Computed values

With GGA-PBEsol, we obtain for Cd3SeTe2 (Cm) (+1% [001] uniaxial strain, lateral dimensions fixed) a strain energy per atom of 0.348 meV per atom and a uniaxial tensile stress (negative in compression) of 0.546 GPa. Calculations on Hf8C3N3 (C2/m) with r²SCAN yield a minimum first-shell distance around Hf of 2.186 angstrom and a distance from hafnium to the furthest atom in its first coordination sphere of 2.317 angstrom. With GGA-PBEsol, we obtain for delafossite ScCuO2 (R-3m) (under 6 GPa) (remark: without LO-TO splitting) a highest phonon wavenumber at q = 0 (without LO–TO splitting) of 724 1/cm. With GGA-PBEsol, we obtain for MoCoNi2 (Pmmm) (on the lattice of MnCoNi2) an average nearest-neighbor distance ⟨dNN⟩ of 2.399 angstrom and a mean bond length between the Mo site and its 12 nearest neighbours of 2.494 angstrom. With GGA-PBEsol, we obtain for Co2Ni2GeSi3 (Pm) (+1% strain applied along the [001] axis) a distance from silicon to the furthest atom in its first coordination sphere of 2.663 angstrom and an average Poisson strain of -0.372 %. With GGA-PBE, we obtain for AgBi2 (P6/mmm) a formation enthalpy of 0.2 eV atom⁻¹. With MACE-MPA-0 (machine-learned potential), we obtain for B2NP (P3m1) (+0.5% strain applied along the [1-100] axis) a strain energy per atom of 0.143 meV per atom and a uniaxial tensile stress (negative in compression) of 1.021 GPa. Calculations on Cs2ClBr (P4/mmm) ((001) in-plane biaxial strain of +3.6%) with DFT-LDA yield an average volume per atom of 36 Å³ per atom. With r2SCANh+D4, we obtain for Cu2InGaO4 (C2/m) (-1% strain applied along the [001] axis) a calculated minimum direct band gap of 1.843 eV. With TPSS, we obtain for Li2In3Sn2Pb (Pmmm) a D(EF) of 0.445 states/eV per atom. Calculations on GeSnC2 (R3m) (+1.6% strain applied along the [0001] axis) with GGA-PBE yield an average volume per atom of 15 Å³ per atom. Calculations on WMoP2I2 (Pmc21) (-4.5% biaxial strain in the (010) plane) with r2SCAN+D3(BJ) yield a cell parameter a of 3.279 angstrom, a b lattice parameter of 12.91 angstrom, a length of lattice vector c of 5.903 angstrom, a theoretical density of 7.913 g/cc, an average nearest-neighbor distance ⟨dNN⟩ of 2.520 angstrom and a minimum first-shell distance around P of 2.400 angstrom. With GGA-PBEsol, we obtain for Co4NiSi10 (I4/m) a density of states within about 0.4 eV of the Fermi energy of 0.281 states/eV per atom. With PBE+D3(BJ), we obtain for Mo3ReS8 (Pmm2) ((010) in-plane biaxial strain of -3%) a cell parameter a of 3.040 angstrom, a b lattice parameter of 12.22 angstrom, a length of lattice vector c of 5.288 angstrom, a theoretical density of 6.174 g/cc, an average nearest-neighbor distance ⟨dNN⟩ of 2.381 angstrom and a minimum first-shell distance around S of 2.369 angstrom. Calculations on BaMnPBi (I4/mmm) with GGA-PBEsol yield a theoretical density of 6.856 g/cc, an average nearest-neighbor distance ⟨dNN⟩ of 2.832 angstrom, a cell parameter a of 4.284 angstrom, a length of lattice vector c of 22.82 angstrom and a mean bond length between the Bi site and its 4 nearest neighbours of 3.029 angstrom. Calculations on Ru2NiAgAl4 (R-3m) with GGA-PBE yield a formation enthalpy of -0.5 eV atom⁻¹. Calculations on WMoS2Se2 (P-6m2) ((0001) in-plane biaxial strain of -1%) with PBE+D3(BJ) yield a strain along the (0001) plane normal of 0.367 %. Calculations on In5PAs4 (Cm) (-4.5% equibiaxial strain in (001), other strain components zero) with GFN1-xTB (tight binding) yield a strain energy per atom of 47.23 meV per atom and a mean in-plane normal stress in the tension-positive convention of -6.684 GPa. With GGA-PBEsol, we obtain for PdCo4 (I4/mmm) a spin polarization P close to the Fermi level of -71.27 %, a maximum atom-resolved spin moment of 1.708 μ_B, a free-carrier plasma energy averaged over all directions of 6.390 eV, a ħω_p,ab of 6.767 eV, an unscreened plasma frequency along c of 5.561 eV and a direction-averaged resistivity scaling figure of merit (ρ0λ) of 5.971 10⁻¹⁶ Ω m². With HSE06@PBE, we obtain for ZnSnO2 (P4mm) (under 2 GPa) a calculated bandgap of 1.7 eV. With PBE+D3(BJ), we obtain for copper antimony diselenide (P4mm) a density of states within about 0.2 eV of the Fermi energy of 0.241 states/eV per atom and a ⟨vF⟩ of 9.190 10⁵ m/s. Calculations on TaNbRu2 (P4mm) with r²SCAN yield a density of states within about 0.4 eV of the Fermi energy of 0.759 states/eV per atom. Calculations on Sn2SSe (Pmn21) with DFT-LDA (remark: without LO-TO splitting) yield a highest phonon wavenumber at q = 0 (without LO–TO splitting) of 250 1/cm. With PW91, we obtain for In3PSb2 (Imm2) (+1.5% uniaxial strain along [100], other dimensions held) a calculated bandgap of 0.0 eV.